r2SCAN run on Sr3Al2P4 (space group #15) finished: relative permittivity εr (electronic contribution, averaged over directions) = 7.273, mean long-wavelength refractive index = 2.697
r²SCAN+D3(BJ)-ATM run on Ba3WO6 (space group C2/m) finished: relative permittivity εr (electronic contribution, averaged over directions) = 4.196, mean long-wavelength refractive index = 2.049
PBEsol run on MgZn3S2Se2 (space group #6) finished: relative permittivity εr (electronic contribution, averaged over directions) = 6.133, mean long-wavelength refractive index = 2.476
PBEsol run on LiAlSn2O6 (space group #146) finished: relative permittivity εr (electronic contribution, averaged over directions) = 4.157, mean long-wavelength refractive index = 2.039, birefringence Δn (ne − no) = -0.011
r²SCAN+D3(BJ) run on CsI2 (space group #12), -2% biaxial strain in the (100) plane finished: relative permittivity εr (electronic contribution, averaged over directions) = 4.189, mean long-wavelength refractive index = 2.047
LDA run on Cs3RbS2 (space group #115), at 1 GPa finished: relative permittivity εr (electronic contribution, averaged over directions) = 3.655, mean long-wavelength refractive index = 1.912, birefringence Δn (ne − no) = 0.000
PBEsol run on Au2SbAsS4 (space group #1) (remark: doubtful) finished: relative permittivity εr (electronic contribution, averaged over directions) = 10.60, mean long-wavelength refractive index = 3.256
r²SCAN+D4 run on Be4SO3 (space group #215) finished: relative permittivity εr (electronic contribution, averaged over directions) = 3.659, mean long-wavelength refractive index = 1.913, birefringence Δn (ne − no) = 0.000
PBEsol run on K3RbGe2As4 (space group #8), +1% uniaxial strain along [100] (remark: doubtful) finished: relative permittivity εr (electronic contribution, averaged over directions) = 7.182, mean long-wavelength refractive index = 2.680
PBEsol run on RuBiSe (space group #14) (remark: doubtful) finished: relative permittivity εr (electronic contribution, averaged over directions) = 29.47, directionally averaged lattice thermal conductivity κL at room temperature = 12.10 W/m-K, average lattice thermal conductivity of the isotopically pure crystal at room temperature = 12.31 W/m-K, mean long-wavelength refractive index = 5.429
PBEsol run on InAl3Sb4 (space group #25), +0.8% uniaxial strain along [100] (remark: doubtful) finished: relative permittivity εr (electronic contribution, averaged over directions) = 13.11, mean long-wavelength refractive index = 3.621
LDA run on Hf2SnGeO8 (space group I-4m2) finished: relative permittivity εr (electronic contribution, averaged over directions) = 4.498, mean long-wavelength refractive index = 2.121, birefringence Δn (ne − no) = 0.149